Simulation summary

| formula | system | functional | remark | E_t − E_v (+2/+1), Ge [eV] |
|---|---|---|---|---|
| regular Ge-Ge bond decorated with 2 F near the Ge(001)/GeO2 interface | 1.1 Å into the Ge from interface 1 | HISS | one site in one model; a metastable level in HSE06; includes a wider rearrangement of the stack; the same calculation in HSE06 missed its lab check | 0.07 |